PBEsol+D3(BJ) gives Bi2 Ca4 O1 (I4/mmm) a calculated minimum direct band gap of 0.940 eV.

r2SCAN-L gives Al5 N6 Sc1 (P31m) a calculated energy band gap of 4.1 eV.

optB88-vdW predicts that Si1 Ti3 (Cmcm) has a N(E) within ~0.2 eV of EF of 0.988 states/eV per atom.

HSE06 gives ZrNbN2 (Pmma) (on the lattice of TaNbN2) a N(E) within ~0.2 eV of EF of 0.288 states/eV per atom.